Computed values

Crystal; Symmetry; Functional; Remark; Formation energy [eV per atom]; experimental value
TaWS3Se; P3m1; rVV10; -; -0.89; -
GaAl2B2N5; R3m, No. 160; r2SCAN meta-GGA; -; -1.00; -
In2PbBr6 (indium lead bromide); R3, No. 146; r²SCAN+D3(BJ); -; -1.09; -
Ir2CuNi intermetallic; I-4m2, No. 119; PET-OMat-S (machine-learned potential); -; 0.06; -
Ba2TlSbO6; I4/m, No. 87; GGA-PBEsol; -; -1.97; -
Fr2RbBiH2F4; I4/mmm; PET-MAD-S 1.6 (machine-learned potential); -; -1.87; -
MgY2SiO6; I4/m, No. 87; GGA-PBEsol; -; -3.27; -
ordered CdS0.2Se0.8; R3m, No. 160; r²SCAN-L; -; -0.72; -
FeCo3Cu2 intermetallic; P2/m, No. 10; optB86b-vdW; doubtful: it includes the strain energy of another functional's geometry; 0.14; -
Cu8Ge (copper germanide); I4/mmm, No. 139; GGA-PBEsol; -; -0.02; -
AuPdIn2 intermetallic; Pm, No. 6; r2SCAN meta-GGA; -; -0.37; -
Ni6Zn2N (nickel zinc nitride); P4/mmm, No. 123; SevenNet-0 (machine-learned potential); -; -0.16; -
SrMg2Cu2 intermetallic; I4/mmm, No. 139; MS1; -; -0.07; -
SnPbGe7Si; Cm, No. 8; PET-OMAD-S (machine-learned potential); -; 0.10; -
NiPTe; P3m1; rVV10; -; -0.06; -
ZrTiSe6; Pm; r²SCAN+D3(BJ); -; -1.10; -
RbIrS2 (rubidium iridium sulfide); P-3m1, No. 164; DFT-LDA; -; -0.93; -
AlSb2O4Br; P4/mmm, No. 123; GGA-PBEsol; -; -1.66; -
Li2BaS2 (lithium barium sulfide); P-3m1, No. 164; r²SCAN+D3(BJ); -; -1.89; -
BeO; I4/m; WC; -; -2.69; BeO (α, P63mc): formation enthalpy -145.4 kcal/mol (298 K)
LaCuO2 (lanthanum copper oxide); P63/mmc, No. 194; HSE06 hybrid DFT; -; -2.49; -
K2AcAlSe4 (potassium actinium aluminum selenide); P2/m, No. 10; r²SCAN+SOC; -; -1.51; -
YHfAg4 intermetallic; Cmmm, No. 65; r²SCAN-L; doubtful: it includes the strain energy of another functional's geometry; -0.10; -
Ga5AlP4Sb2; Pmm2; GGA-PBEsol; -; -0.29; -